NaTiSe2 (R-3m): calculated and measured properties

Lattice constant a. Calculations give 3.648 Å with GGA-PBEsol. Experiment gives 3.695 Å.